DFT results

hydrogenated amorphous silicon nitride (a-SiN:H, 20 at.% H, Si44N62H26 supercell), reaction Si-N + H2 → Si-H + H-N of one molecule with one Si-N bond, at one 1.88 Å bond picked for a low transition state, with the attacked Si bonded to 4 N, and the leaving N to 3 Si at angles of 119° and 129° to the bond
functional: transition-state theory on r²SCAN+rVV10
remark: not checked against measurements; the glass is a bond-switching model; may be several orders of magnitude too high; counted from a lower form of the glass; no tunnelling or back reaction
log10 of the rate per bond in s⁻¹ (in equilibrium with the gas at 1 bar, 25 °C): -17.0

borophosphosilicate glass with a 3:2:14 molar ratio of boron to phosphorus to silicon (model composition Si28B6P4O75), reaction Si-O + H2O → Si-OH + H-O of one molecule with one Si-O bond, at one 1.61 Å bond picked as typical, with the attacked Si bonded to 4 O, and the leaving O to 2 Si at an angle of 144° to the bond
functional: transition-state theory on r²SCAN+rVV10
remark: not checked against measurements; the glass is a bond-switching model; other bonds change too; may be several orders of magnitude too high; no tunnelling or back reaction
log10 of the rate per bond in s⁻¹ (in equilibrium with the gas at 1 bar, 25 °C): -20.7

amorphous-phase InGaZnO4, reaction In-O + H2O → In-OH + H-O of one molecule with one In-O bond, at one 2.27 Å bond picked as typical, with the attacked In bonded to 6 O, and the leaving O to 2 Ga, 1 Zn and 1 In at angles of 95°, 96° and 96° to the bond
functional: transition-state theory on r²SCAN+rVV10
remark: not checked against measurements; a learned potential made the glass; other bonds change too; may be several orders of magnitude too high; the search is unsure in glasses with a metal; the attacked bond doesn't fully break; a higher saddle may lie on the way; no tunnelling or back reaction
log10 of the rate per bond in s⁻¹ (in equilibrium with the gas at 1 bar, 25 °C): -14.6

amorphous-phase Al2O3, reaction Al-O + H2O → Al-OH + H-O of one molecule with one Al-O bond, at one 1.83 Å bond picked for a low transition state and for a low product, with the attacked Al bonded to 5 O, and the leaving O to 3 Al at angles of 118° and 148° to the bond
functional: transition-state theory on r²SCAN+rVV10
remark: not checked against measurements; a learned potential made the glass; other bonds change too; may be several orders of magnitude too high; the search is unsure in glasses with a metal; includes a lasting rearrangement of the glass; no tunnelling or back reaction
log10 of the rate per bond in s⁻¹ (in equilibrium with the gas at 1 bar, 25 °C): 11.4

amorphous-phase Si4O5N2, reaction Si-N + H2O → Si-OH + H-N of one molecule with one Si-N bond, at one 1.73 Å bond picked as typical, with the attacked Si bonded to 2 O and 2 N, and the leaving N to 3 Si at angles of 107° and 129° to the bond
functional: transition-state theory on r²SCAN+rVV10
remark: not checked against measurements; a learned potential made the glass; other bonds change too; may be several orders of magnitude too high; the attacked bond doesn't fully break; no tunnelling or back reaction
log10 of the rate per bond in s⁻¹ (in equilibrium with the gas at 1 bar, 25 °C): -17.0

amorphous-phase ZrSiO4, reaction Si-O + H2O → Si-OH + H-O of one molecule with one Si-O bond, at one 1.64 Å bond picked for a low transition state, with the attacked Si bonded to 4 O, and the leaving O to 1 Si and 2 Zr at angles of 100° and 137° to the bond
functional: transition-state theory on r²SCAN+rVV10
remark: not checked against measurements; a learned potential made the glass; other bonds change too; the search is unsure in glasses with a metal; the highest of 2 saddles; the attacked bond doesn't fully break; no tunnelling or back reaction
log10 of the rate per bond in s⁻¹ (in equilibrium with the gas at 1 bar, 400 °C): 4.4
log10 of the rate per bond in s⁻¹ (in equilibrium with the gas at 1 bar, 900 °C): 5.0

amorphous-phase Hf2Si2O5N2, reaction Hf-N + H2O → Hf-OH + H-N of one molecule with one Hf-N bond, at one 2.08 Å bond picked as typical, with the attacked Hf bonded to 5 O and 2 N, and the leaving N to 1 Si and 2 Hf at angles of 106° and 122° to the bond
functional: transition-state theory on r²SCAN+rVV10
remark: not checked against measurements; a learned potential made the glass; other bonds change too; may be several orders of magnitude too high; the search is unsure in glasses with a metal; the attacked bond doesn't fully break; no tunnelling or back reaction
log10 of the rate per bond in s⁻¹ (in equilibrium with the gas at 1 bar, 25 °C): -14.2

amorphous-phase Na2Si2O5, reaction Si-O + H2O → Si-OH + H-O of one molecule with one Si-O bond, at one 1.58 Å bond picked as typical, with the attacked Si bonded to 4 O, and the leaving O to 1 Si and 3 Na at angles of 92°, 108° and 132° to the bond
functional: transition-state theory on r²SCAN+rVV10
remark: not checked against measurements; a learned potential made the glass; other bonds change too; the search is unsure in glasses with a metal; the attacked bond doesn't fully break; no tunnelling or back reaction
log10 of the rate per bond in s⁻¹ (in equilibrium with the gas at 1 bar, 400 °C): -2.6
log10 of the rate per bond in s⁻¹ (in equilibrium with the gas at 1 bar, 900 °C): 0.5

amorphous-phase Zn2SiO4, reaction Si-O + H2O → Si-OH + H-O of one molecule with one Si-O bond, at one 1.62 Å bond picked as typical, with the attacked Si bonded to 4 O, and the leaving O to 1 Si and 2 Zn at angles of 120° and 141° to the bond
functional: transition-state theory on r²SCAN+rVV10
remark: not checked against measurements; a learned potential made the glass; other bonds change too; the search is unsure in glasses with a metal; the highest of 2 saddles; rough, as the saddle's unstable mode wasn't resolved; the attacked bond doesn't fully break; no tunnelling or back reaction
log10 of the rate per bond in s⁻¹ (in equilibrium with the gas at 1 bar, 400 °C): -0.7
log10 of the rate per bond in s⁻¹ (in equilibrium with the gas at 1 bar, 900 °C): 1.6

amorphous Al2SiO5, reaction Si-O + HF → Si-F + H-O of one molecule with one Si-O bond, at one 1.63 Å bond picked as typical, with the attacked Si bonded to 4 O, and the leaving O to 2 Si at an angle of 170° to the bond
functional: transition-state theory on r²SCAN+rVV10
remark: not checked against measurements; a learned potential made the glass; other bonds change too; the search is unsure in glasses with a metal; the highest of 2 saddles; rough, as the saddle's unstable mode wasn't resolved; no tunnelling or back reaction
log10 of the rate per bond in s⁻¹ (in equilibrium with the gas at 1 bar, 400 °C): -1.8
log10 of the rate per bond in s⁻¹ (in equilibrium with the gas at 1 bar, 900 °C): 1.2

amorphous-phase HfO2, reaction Hf-O + H2 → Hf-H + H-O of one molecule with one Hf-O bond, at one 2 Å bond picked as typical, with the attacked Hf bonded to 5 O, and the leaving O to 4 Hf at angles of 102°, 108° and 123° to the bond
functional: transition-state theory on r²SCAN+rVV10
remark: not checked against measurements; a learned potential made the glass; other bonds change too; the search is unsure in glasses with a metal; rough, as the saddle's unstable mode wasn't resolved; the attacked bond doesn't fully break; a higher saddle may lie on the way; no tunnelling or back reaction
log10 of the rate per bond in s⁻¹ (in equilibrium with the gas at 1 bar, 400 °C): -9.7
log10 of the rate per bond in s⁻¹ (in equilibrium with the gas at 1 bar, 900 °C): -3.0

a-Si:H with 10 at.% H (H12Si108 model), reaction Si-Si + HF → Si-F + H-Si of one molecule with one Si-Si bond, at one 2.45 Å bond picked for a low transition state, with the attacked Si bonded to 4 Si, and the leaving Si to 4 Si at angles of 102°, 114° and 118° to the bond
functional: transition-state theory on r²SCAN+rVV10
remark: not checked against measurements; a learned potential made the glass; other bonds change too; some cells of the glass have a lower form; may be several orders of magnitude too high; the highest of 4 saddles; a higher saddle may lie on the way; no tunnelling or back reaction
log10 of the rate per bond in s⁻¹ (in equilibrium with the gas at 1 bar, 25 °C): -2.0